Simulation summary

Crystal; Symmetry; System; Theory; Work function [eV]
InTe (indium monotelluride); Fm-3m; (001) surface plane, 18.5 Å film; DFT-PBEsol; 4.34
NbSi2C3(11-20) slab; P3m1; 7.9 Å film; DFT-PBEsol; 4.23